Sr4SSe3 (Cmmm), on the lattice of Ba4SSe3; B3PW91; calculated lowest direct band-gap energy E_dir: 3.571 eV